Within the RPA on a second structure type (on r²SCAN's orbitals), RbHgSb in P63/mmc is found to have a ΔE_RPA (half-Heusler) of 266 meV atom⁻¹ and an absolute RPA energy difference from the half-Heusler structure of 266 meV atom⁻¹.